Computed values

crystal & system & functional & remark & result \\
\hline
Au on Si's site with added H near the interface of SiO2 on Si0.75Ge0.25(001) strained to Si & Si$_{0.75}$Ge$_{0.25}$ side of interface 1, d = 3.6 Å & DFT-r2SCAN & one site in one model; not checked against measurements & H binding energy (positive if bound) relative to interstitial H 8.3 Å into Si$_{0.75}$Ge$_{0.25}$, Fermi level at the Si$_{0.75}$Ge$_{0.25}$ VBM 1.10 eV; energy to release H into an interstitial site 8.3 Å into Si$_{0.75}$Ge$_{0.25}$, Fermi level mid-gap in Si$_{0.75}$Ge$_{0.25}$ 1.16 eV; binding energy (positive if bound) relative to interstitial H 8.3 Å into the Si$_{0.75}$Ge$_{0.25}$, Fermi level at the CBM of Si$_{0.75}$Ge$_{0.25}$ 0.88 eV \\
gas-phase ligand exchange Rh(EtCp)(CO)2 + AlH3 → RhH(CO)2 + AlH2(EtCp) & - & ωB97X-D3(BJ) & - & entropy of the singlet transition state for step 1 of 2 relative to the separated reactants at 298 K and 1 bar -163.2 J/(mol K); ZPE correction to the TS enthalpy relative to the isolated reactants (singlet surface, step 1 of 2) 5.4 kJ/mol \\
gaseous NI & name: nitrogen monoiodide & binary-encounter-Bethe (BEB) theory on G0W0 levels//ωB97X-D3(BJ) & not checked against measurements & total electron ionization cross section at 12 eV 0.365 Å²; total electron ionization cross section at 15 eV 1.44 Å²; total electron ionization cross section at 20 eV 3.08 Å²; total electron ionization cross section at 30 eV 5.14 Å²; total electron ionization cross section at 50 eV 6.59 Å²; total electron ionization cross section at 70 eV 6.74 Å² \\
decomposition of adsorbed CH$_3$CHCHC to adsorbed CH$_2$CHCHC and adsorbed H on silicon-terminated HfSi(210) (indexed with b < c < a) & - & RPBE//rev-vdW-DF2 & - & E$_a$ from the adsorbed reactant 1.13 eV \\
reaction Ti(CH3)2(Cp)* → Ti(CH3)2* + (Cp)* on Si/Ti-terminated Ti5Si3(0001) & - & rev-vdW-DF2 & this method puts whole depositions too far uphill; the program warned about an electronic state & reaction energy with each species adsorbed separately -0.10 eV \\
amorphous ternary oxide containing gallium and zinc in a mole ratio of 2 to 1 & O atom (bonded to 2 Ga and 1 Zn; 2.95 Å from the defect) at interstitial H (charge -1; as H on metal; nearest metals Ga at 1.5 Å, Ga at 2.6 Å, Ga at 2.8 Å, Ga at 3.1 Å and Zn at 3.1 Å) & LAK on r²SCAN geometries & such values missed their lab check; a learned potential made the glass; usually not the lowest form at this charge; includes a lasting rearrangement of the glass & ¹⁷O quadrupole coupling C_Q (eQV_zz/h) 5.20 MHz \\
SiO2 on the polar faces of 4H-SiC & Si vacancy (charge +1; spin moment 1 μB; 6.4 Å into the 4H-SiC from the interface at the C face (000-1) of 4H-SiC; nearest its centre are C at 0.5 Å, C at 1.7 Å and C at 1.7 Å) in a stack & PBEsol on HSE06 geometries & atoms' shifts narrowly missed their lab check; one small model of the interface; atoms move off their sites & defect-induced initial-state C 1s core-level shift for one atom 0.5 Å from the defect center 2.75 eV; defect-induced ΔE$_B$(C 1s) (initial state, one atom 1.7 Å from the defect center, lower of 2 distinct values there) 1.06 eV; defect-induced C 1s core-level binding energy shift (initial-state approximation, mean of 2 atoms at 1.7 Å from the defect centre, higher-valued of 2 groups there) 1.15 eV; defect-induced Si 2p BE shift without final-state effects (mean of 5 atoms 3.0 Å from the defect center, lower signed value of the 2 site types there) 0.41 eV; defect-induced initial-state Si 2p binding-energy shift for one atom 3.0 Å from the defect center (higher-valued of 2 site types at that distance) 0.46 eV; defect-induced initial-state C 1s core-level shift for one atom 3.1 Å from the defect center 0.59 eV \\
COOH* on C$_6$H$_6$-precovered Mo(321), 1.2 C$_6$H$_6$ nm⁻² & simulation cell of 1.67 nm² in the surface plane & rev-vdW-DF2 & this method missed its lab check on clean surfaces & ΔE$_f$ (vs. H$_2$O(g), CH$_4$(g), H$_2$(g)) 0.34 eV \\